First-principles data

According to r2SCAN+rVV10, a surface N atom (bonded to 3 Al, and to Hf of the adsorbate; 0.1 Å above the adsorbate-free surface's top heavy atom) beside adsorbed HfCp(NMe2)3 (with a ligand detached from its metal) on clean AlN(10-10) slab (coverage 0.59 per nm²) (remark: partly dissociated, with a bond stretched by over 18%; at best metastable, as a reacted form is lower) has a minimum N–Al bond length of 1.86 Å, a longest N–Al bond of 1.91 Å and a substrate–adsorbate bond distance d(N–Hf) of 2.37 Å.